| formula | space group | system | method | remark | substitution energy [eV] |
|---|---|---|---|---|---|
| ordered Sn0.5Ge0.5Se0.5Te0.5 | No. 8 | Sb-for-Se substitution, 1 in 9 | optB88-vdW | doubtful: it includes the strain energy of another functional's geometry | 1.1 |
| CrB-type ScSi | - | Ru-for-Si substitution, 1 in 14 | MS1 | doubtful: it includes the strain energy of another functional's geometry | 1.0 |
| Mo | No. 229 | Zr at a substitutional site, 1 in 32 | DFT (LDA) | doubtful: it includes the strain energy of another functional's geometry | -0.3 |
| spinel Mg2SiO4 | - | Mo-for-Mg substitution, 1 in 16 | hybrid DFT (HSE06) | - | 4.7 |
| YB4 | No. 127 | La-for-Y substitution, 1 in 8 | PET-OMAD-S (machine-learned potential) | - | 1.0 |
| Hf2ZrIr9 | P4/mmm | Ta substituting for Hf, 1 in 4 | SOGGA | - | 0.3 |
| TiZr2Se3Te3 | No. 156 | As-for-Se substitution (site 3 of 3), 1 in 12 | DFT (r2SCAN) | doubtful: it includes the strain energy of another functional's geometry | 1.9 |
| Ta2Nb3VN6 | P-6m2 | Pb substituting for Nb (site 2 of 2), 1 in 12 | DFT (r2SCAN) | - | 7.1 |
| Sn2Ta | No. 153 | As-for-Sn substitution, 1 in 18 | BEEF-vdW | doubtful: it includes the strain energy of another functional's geometry | -0.1 |
| SrAgVO4 | P21/m | Ti substituting for V, 1 in 4 | DFT (r2SCAN) | doubtful: it relaxed to a cell whose proportions differ from the given one's by over 8% | 0.7 |
| InCo2Y | No. 51 | Ag-for-In substitution, 1 in 8 | DFT (r2SCAN) | - | 0.3 |
| CoHfSi | No. 62 | Bi-for-Co substitution, 1 in 8 | hybrid DFT (HSE06) | - | 3.7 |
| Cu3AgSr2P4 | No. 21 | Ni-for-Cu substitution (5-fold site), 1 in 9 | hybrid DFT (HSE06) | - | -0.7 |
| Ga8CuMg2 | No. 65 | In-for-Ga substitution (site 1 of 3), 1 in 24 | DFT (PBEsol) | - | 0.2 |
| Zn5Mg2S7 | No. 160 | Li-for-Zn substitution (site 5 of 5), 1 in 15 | DFT (PBEsol) | - | 0.6 |
| FeGe2 | No. 140 | Pb-for-Ge substitution, 1 in 16 | r2SCAN+rVV10 | doubtful: it includes the strain energy of another functional's geometry | 1.1 |